DFT results

At the HSE06 level, Mg1 Te1 (space group P4_2/mnm) (+0.5% uniaxial strain along [100]) shows a lattice constant c of 4.624 Å, a density of 3.586 g/cm³, a mean distance to the nearest neighbour of 2.780 Å, a shortest distance from Mg to its first shell of neighbours of 2.780 Å, a longest distance from Mg to its first shell of neighbours of 2.815 Å and a mean transverse strain of -0.244 %. Experiment gives unstrained Mg1 Te1 (wurtzite, P63mc) a density of 3.85 g/cm³. At the TPSS level, delafossite ScCuO2 (space group R-3m) (+1.5% biaxial strain in the (0001) plane) shows a mean electron mass of 0.73 electron masses. According to r2SCAN+D3(BJ), Nb2 Pd1 Se6 (space group C2/m) (-1% biaxial strain in the (100) plane) has a lattice constant a of 12.53 Å, a lattice constant b of 3.347 Å, a lattice constant c of 10.34 Å, a density of 6.503 g/cm³, a mean distance to the nearest neighbour of 2.523 Å and a shortest distance from Se to its first shell of neighbours of 2.449 Å. At the PBEsol level, Ir1 Ni3 V4 (space group R-3m) (at 4.5 GPa) shows a net moment of 0.13 μB per atom.